r2SCAN+rVV10, against HSE06's band edges predicts that interstitial H in Ag2MgSiTe4 in I-42m has a depth of the deepest CTL from the closest band edge of 0.54 eV, a defect donor level below the conduction band edge of 0.88 eV, a defect acceptor level above the valence band edge of 0.54 eV and a formation energy of H_i⁺ at the VBM of 1.15 eV.

r2SCAN+rVV10, against HSE06's band edges gives the H interstitial in Ca3 Ga2 P4 in C2/c, No. 15 a depth of the deepest CTL from the closest band edge of 0.46 eV, a defect donor level below the conduction band edge of 1.21 eV, a defect acceptor level above the valence band edge of 0.46 eV and a formation energy of H_i⁺ at the VBM of 0.88 eV.